silicon dangling bond backed by one germanium, one oxygen and one silicon atom near the interface of HfO2/SiO2 on Si0.5Ge0.5(001) strained to the silicon lattice, 0.7 Å into the Si0.5Ge0.5 from interface 1, the upper (001) face of Si0.5Ge0.5 against SiO2, total charge +1, reaction: Si-H → bare Si + H in a nearby bond; r2SCAN (remark: one path at one site in one model; only H's modes are counted; the same calculation in HSE06 missed its lab check); forward-barrier shift from zero-point motion with hydrogen: -0.077 eV; ZPE correction to the forward barrier (D): -0.055 eV; ΔZPE‡_rev (H): -0.057 eV; ZPE correction to the reverse activation energy (D): -0.041 eV; reaction-energy shift from zero-point motion for ¹H: -0.020 eV; ΔZPE of reaction for D: -0.014 eV
dangling bond of Si3≡C• type near the Al2O3/4H-SiC(0001) interface, 0.9 Å into the 4H-SiC from interface 2, the C face, (000-1), of 4H-SiC against Al2O3, total charge 0, reaction: C-H + H′2 → C-H′ + HH′; r2SCAN (remark: one path at one site in one model; only H's modes are counted; the same calculation in HSE06 missed its lab check); forward-barrier shift from zero-point motion with hydrogen: -0.129 eV; ZPE correction to the forward barrier (D): -0.091 eV; ΔZPE‡_rev (H): -0.130 eV; ZPE correction to the reverse activation energy (D): -0.092 eV; reaction-energy shift from zero-point motion for ¹H: 0.001 eV; ΔZPE of reaction for D: 0.001 eV
germanium dangling bond with two Si back-bonds and one Ge back-bond near the SiO2/Si0.5Ge0.5(001) interface, Si0.5Ge0.5 relaxed, 0.5 Å into the Si0.5Ge0.5 from interface 2, total charge +1, reaction: Ge-H + H in a bond of the channel → bare Ge + H2; r2SCAN (remark: one path at one site in one model; the reactants have a lower arrangement; only H's modes are counted; the same calculation in HSE06 missed its lab check); forward-barrier shift from zero-point motion with hydrogen: -0.103 eV; ZPE correction to the forward barrier (D): -0.073 eV; ΔZPE‡_rev (H): -0.089 eV; ZPE correction to the reverse activation energy (D): -0.063 eV; reaction-energy shift from zero-point motion for ¹H: -0.014 eV; ΔZPE of reaction for D: -0.010 eV
a Si dangling bond (backed by three O) near the interface of SiO2 on Si0.75Ge0.25(001) strained to Si, 3.6 Å into the amorphous SiO2 from interface 2, total charge 0, reaction: Si-H + H2S → Si-SH + H2; r2SCAN (remark: one path at one site in one model; the products have a lower arrangement; only H's modes are counted; not checked against measurements); forward-barrier shift from zero-point motion with hydrogen: -0.098 eV; ZPE correction to the forward barrier (D): -0.069 eV; ΔZPE‡_rev (H): -0.023 eV; ZPE correction to the reverse activation energy (D): -0.016 eV; reaction-energy shift from zero-point motion for ¹H: -0.075 eV; ΔZPE of reaction for D: -0.053 eV
near-interface Si-N bond (regular, non-defective) in Si3N4 on polar-face Al0.25Ga0.75N, 1.1 Å into the amorphous Si3N4 from interface 2, the N face, (000-1), of Al0.25Ga0.75N against Si3N4, total charge 0, reaction: Si-N + H2O → Si-OH + H-N; r2SCAN (remark: one path at one site in one model; the bonds that change differ from those named; an end point may not be fully relaxed; may include a change elsewhere in the stack; more than one step, with one saddle converged; the path dips below its end; only H's modes are counted, with one too many at the saddle; not checked against measurements); forward-barrier shift from zero-point motion with hydrogen: -0.013 eV; ZPE correction to the forward barrier (D): -0.010 eV; ΔZPE‡_rev (H): 0.004 eV; ZPE correction to the reverse activation energy (D): 0.003 eV; reaction-energy shift from zero-point motion for ¹H: -0.017 eV; ΔZPE of reaction for D: -0.012 eV
an S vacancy near the interface of amorphous HfO2 on monolayer MoS2, 1.5 Å into the monolayer MoS2 from interface 2, total charge 0, reaction: the S vacancy + H2 → 2 H on its cations; r2SCAN+rVV10 (remark: one path at one site in one model; a lower spin state wasn't relaxed; only H's modes are counted; not checked against measurements); forward-barrier shift from zero-point motion with hydrogen: -0.036 eV; ZPE correction to the forward barrier (D): -0.025 eV; ΔZPE‡_rev (H): -0.025 eV; ZPE correction to the reverse activation energy (D): -0.018 eV; reaction-energy shift from zero-point motion for ¹H: -0.011 eV; ΔZPE of reaction for D: -0.007 eV
regular bond between Al and O near the interface of amorphous Al2O3 on β-phase Ga2O3(-201), 1.1 Å into the amorphous Al2O3 from interface 2, total charge 0, reaction: Al-O + H2 → Al-H + H-O; r2SCAN (remark: one path at one site in one model; only H's modes are counted, with one too many at the saddle; not checked against measurements); forward-barrier shift from zero-point motion with hydrogen: -0.010 eV; ZPE correction to the forward barrier (D): -0.007 eV; ΔZPE‡_rev (H): -0.078 eV; ZPE correction to the reverse activation energy (D): -0.055 eV; reaction-energy shift from zero-point motion for ¹H: 0.069 eV; ΔZPE of reaction for D: 0.049 eV
O vacancy near the Al2O3/As-terminated In0.5Ga0.5As(001) interface, 2.8 Å into the amorphous Al2O3 from interface 1, the upper As-terminated (001) face of In0.5Ga0.5As against Al2O3, total charge +2, reaction: H in the O vacancy + H on a nearby anion → the vacancy + H2; r2SCAN (remark: one path at one site in one model; a route with other bond changes is lower; only H's modes are counted; not checked against measurements); forward-barrier shift from zero-point motion with hydrogen: -0.145 eV; ZPE correction to the forward barrier (D): -0.103 eV; ΔZPE‡_rev (H): -0.028 eV; ZPE correction to the reverse activation energy (D): -0.020 eV; reaction-energy shift from zero-point motion for ¹H: -0.118 eV; ΔZPE of reaction for D: -0.083 eV
O vacancy near the amorphous La2O3/amorphous SiO2 interface, 3.1 Å into the amorphous La2O3 from interface 1, total charge 0, reaction: the O vacancy + H2 → 2 H on its cations; r2SCAN (remark: one path at one site in one model; a lower spin state wasn't relaxed; no saddle lies above both ends; only H's modes are counted; not checked against measurements); forward-barrier shift from zero-point motion with hydrogen: -0.034 eV; ZPE correction to the forward barrier (D): -0.024 eV; ΔZPE‡_rev (H): 0.094 eV; ZPE correction to the reverse activation energy (D): 0.066 eV; reaction-energy shift from zero-point motion for ¹H: -0.127 eV; ΔZPE of reaction for D: -0.090 eV
trivalent silicon defect bonded to three oxygen atoms near the SiO2/Si(001) interface in model 2, 2.6 Å into the amorphous SiO2 from interface 1, total charge +1, reaction: Si-H → bare Si + H on a nearby anion; r2SCAN (remark: one path at one site in one model; the products have a lower arrangement; only H's modes are counted, with one too many at the saddle; the same calculation in HSE06 missed its lab check); forward-barrier shift from zero-point motion with hydrogen: -0.049 eV; ZPE correction to the forward barrier (D): -0.035 eV; ΔZPE‡_rev (H): -0.109 eV; ZPE correction to the reverse activation energy (D): -0.077 eV; reaction-energy shift from zero-point motion for ¹H: 0.060 eV; ΔZPE of reaction for D: 0.042 eV
Si dangling bond back-bonded to three Si atoms near the Al2O3/Si(001) interface, 0.9 Å into the Si from interface 1, the upper (001) face of Si against Al2O3, total charge 0, reaction: Si-H + NH3 → Si-NH2 + H2; r2SCAN (remark: one path at one site in one model; an end point may not be fully relaxed; more than one step, with one saddle converged; the path dips below its start; only H's modes are counted; not checked against measurements); forward-barrier shift from zero-point motion with hydrogen: -0.175 eV; ZPE correction to the forward barrier (D): -0.124 eV; ΔZPE‡_rev (H): -0.037 eV; ZPE correction to the reverse activation energy (D): -0.026 eV; reaction-energy shift from zero-point motion for ¹H: -0.138 eV; ΔZPE of reaction for D: -0.098 eV
dangling bond on a germanium atom with two Ge and one O nearest neighbors, in the vicinity of the SiO2/Ge(001) interface, 0.6 Å into the Ge from interface 1, total charge 0, reaction: Ge• + NH3 → Ge-NH2 + H; r2SCAN (remark: one path at one site in one model; the bonds that change differ from those named; the released atom ends up bonded, not free; the reactants have a lower arrangement; only H's modes are counted; not checked against measurements); forward-barrier shift from zero-point motion with hydrogen: -0.267 eV; ZPE correction to the forward barrier (D): -0.189 eV; ΔZPE‡_rev (H): -0.105 eV; ZPE correction to the reverse activation energy (D): -0.074 eV; reaction-energy shift from zero-point motion for ¹H: -0.162 eV; ΔZPE of reaction for D: -0.114 eV
a Si dangling bond (backed by two Si and one O) near the interface of HfO2 on Si(001), 0.6 Å into the Si from interface 2, the lower (001) face of Si against HfO2, total charge 0, reaction: Si• + HCl → Si-Cl + H; r2SCAN (remark: one path at one site in one model; the start was held apart, and is no minimum; the released atom ends up bonded, not free; a doubtful saddle; no saddle lies above both ends; only H's modes are counted; not checked against measurements); forward-barrier shift from zero-point motion with hydrogen: 0.000 eV; ZPE correction to the forward barrier (D): 0.000 eV; ΔZPE‡_rev (H): 0.029 eV; ZPE correction to the reverse activation energy (D): 0.021 eV; reaction-energy shift from zero-point motion for ¹H: -0.029 eV; ΔZPE of reaction for D: -0.021 eV
near-interface Si dangling-bond defect (two Ge neighbors, one Si neighbor) in HfO2/SiO2/strained Si0.75Ge0.25(001) (lattice-matched in plane to Si), 0.6 Å into the Si0.75Ge0.25 from interface 4, the lower (001) face of Si0.75Ge0.25 against SiO2, total charge +1, reaction: Si-H → H in one of that atom's back bonds; r2SCAN (remark: one path at one site in one model; a carrier stays in the bands, so the reacting atoms have another charge; only H's modes are counted; the same calculation in HSE06 missed its lab check); forward-barrier shift from zero-point motion with hydrogen: -0.055 eV; ZPE correction to the forward barrier (D): -0.039 eV; ΔZPE‡_rev (H): -0.023 eV; ZPE correction to the reverse activation energy (D): -0.016 eV; reaction-energy shift from zero-point motion for ¹H: -0.033 eV; ΔZPE of reaction for D: -0.023 eV
reaction MoCp(NO)* → Mo(NO)* + (Cp)* on Mo(111); rev-vdW-DF2; ZPE difference between transition state and initial state: -0.09 eV
a C dangling bond (backed by three Si) near the interface of SiO2 on the polar faces of 4H-SiC (model 3), 0.8 Å into the 4H-SiC from interface 2, the C face, (000-1), of 4H-SiC against SiO2, total charge +1, reaction: C-H + H in a bond of the channel → bare C + H2; r2SCAN (remark: one path at one site in one model; the bonds that change differ from those named; more than one step, with one saddle converged; a lower spin state wasn't relaxed; only H's modes are counted; the same calculation in HSE06 missed its lab check); forward-barrier shift from zero-point motion with hydrogen: -0.242 eV; ZPE correction to the forward barrier (D): -0.172 eV; ΔZPE‡_rev (H): -0.061 eV; ZPE correction to the reverse activation energy (D): -0.043 eV; reaction-energy shift from zero-point motion for ¹H: -0.182 eV; ΔZPE of reaction for D: -0.129 eV